formula  space group  system  functional  result  experiment
Al2NiO5  #2  -  r2SCAN+U  D_calc 4.50 g/cm3; decomposition energy ΔEd (compound minus competing phases) 91 meV/atom  -
Fe2Mn2O5  #156  -  derived from the RPA on the spins' coupling (on r2SCAN+U's orbitals)  ΔE_RPA = E(FM) − E(lowest antiparallel order) 259 meV per magnetic atom  -
TaSc2CuN4  #14  -  DFT-r2SCAN  average volume per atom 12.0 Å3/atom  -
Cs14Te3P4O16(11-1) surface  #1  -  DFT-r2SCAN  surface energy σ 0.19 J m-2  -
Ga9As8N  P1  -  HSE06, with r2SCAN's spin-orbit correction  theoretical energy gap of the cell's light-absorbing material 0.68 eV  -
VOF  P-1  -  r2SCAN+U  E_form -2.79 eV/atom  -
CsNdCdTe3  Cmcm  (130) surface  r2SCAN+rVV10  surface energy σ 0.37 J m-2  -
ordered Sc0.5In0.5N  #143  -  DFT-r2SCAN  E_form -0.99 eV/atom  -
rock-salt BaS  Fm-3m  -  DFT-r2SCAN  B0 45 GPa  bulk modulus = 55.1 GPa (diamond-anvil powder XRD)
CoY  #194  -  DFT-r2SCAN  B0 76 GPa  -
Mo2VSi2  #127  -  DFT-r2SCAN  D_calc 7.10 g/cm3; decomposition energy ΔEd (compound minus competing phases) 137 meV/atom; atomisation energy per atom 5.42 eV/atom; density of states at the Fermi energy 0.57 per eV per atom  -
Mg2InSbN4  Pmn21  -  r2SCANh  theoretical direct band gap 2.22 eV; D_calc 5.13 g/cm3; decomposition energy ΔEd (compound minus competing phases) 17 meV/atom  -
NbFe2Sb  #156  -  r2SCAN+rVV10  E_form -0.18 eV/atom  -
MoPtO5  #63  -  r2SCAN+rVV10  theoretical direct band gap 0.58 eV  -
iron diantimonide  #58  -  DFT-r2SCAN  net magnetization 0.00 μB per atom  -
MgZr2O5  P21/c  -  r2SCAN+rVV10  E_form -3.54 eV/atom  -